Computed values

| formula | space group | case | method | result |
|---|---|---|---|---|
| FeRhPtAl intermetallic | Pmmm | - | PET-OMat-S (machine-learned potential) | shear modulus (VRH average) 71.67 GPa; VRH-averaged elastic modulus E 190.2 GPa; Hill-averaged Poisson ratio 0.327; polycrystalline P-wave velocity 4.969 km s⁻¹; polycrystalline shear wave velocity 2.520 km s⁻¹; Debye temperature from elastic wave velocities 348.9 K |
| GaAlB3N5 | R3m | (11-20) in-plane biaxial strain of +1.5%, no out-of-plane cell relaxation | DFT (LDA) | calculated lowest direct bandgap 3.162 eV |